1. intermetallic V2Re in I4/mmm, (102)-oriented surface: r2SCAN workfunction 4.43 eV
2. LiNb8O11 (lithium niobium oxide) in P-3m1: r2SCAN calculated bandgap 0.00 eV
3. Zr10Ir3Bi3O2 (zirconium iridium bismuth oxide) in P-62m: PBEsol theoretical density 10.80 g cm⁻³, E_hull (compound itself excluded from the hull) 117 meV per atom, density of states at the Fermi level 0.61 per eV per atom
4. intermetallic Nb2CuZn2Al in Cmcm: r2SCAN mean E_vac for a set of vacancies 2.45 eV